First-principles data

Mg2Pd3Cu3 in Pmmm was studied in r²SCAN, where its mean imaginary part of the interband dielectric function from 800 to 2500 nm equals 38.
hexagonal PdZn2In in P6_3/mmc, No. 194 was studied in r²SCAN, where its mean imaginary part of the interband dielectric function from 800 to 2500 nm equals 13.
Within r²SCAN, AgMg5Se6 in C2/m is found to have a mean imaginary part of the interband dielectric function from 800 to 2500 nm of 5.2.
ZrRhAu2 in I4/mmm was studied in r²SCAN, where its mean imaginary part of the interband dielectric function from 800 to 2500 nm equals 8.5.